{"compound": "CuPt-ordered GaP₀.₅As₀.₅", "system": "(0001) in-plane biaxial strain of +1.5%", "method": "DFT (PBE)", "m_e* [m₀]": 0.05}